When hexaiododisilane (SiI3) [Pnma, no. 62] is calculated with HSE06+D3, the calculated band gap is 3.66 eV.